Formula	Symmetry	Theory	V/N [Å³ per atom]
hexagonal Mg3AuAl3Si2	P-62m	r²SCAN	17.5